Crystal & System & Method & Remark & net Cu loading per cycle at T = 200 °C [atoms/nm²] \\
\hline
thermal ALD of Cu on Cu(111) from Cu(hfac)2, then O2, then NH3 & doses: 10 Pa for 2 s then 100 Pa for 10 s then 100 Pa for 10 s, with 5 s purges, hfac: hexafluoroacetylacetonate & a mean-field microkinetic model on optB88-vdW//rev-vdW-DF2 (worse than guessing on published processes) & this model missed its lab check; the precursor already loosens a ligand as it lands; the model has no sink for the precursor's carbon, so any that stays limits growth; saturation is unsure, as dense layers rebuild the surface; self-limited growth, with solid C favoured; not yet steady & 0.32 \\